First-principles data

Au₄CuGa(010) slab [Cmmm], 16.3 Å thick layer by vdW-DF3-opt2 → vacuum work function 5.16 eV